At the DFT (r2SCAN) level, Pt9CuSb2 (#123) shows a mean Pt Bader volume of 16.7 Å3, a mean Cu Bader volume of 10.3 Å3 and a mean Sb Bader volume of 14.9 Å3.
According to DFT (r2SCAN), MgCdS2 (#115) has an E(VB) − E(VB−1) of 0.00 eV.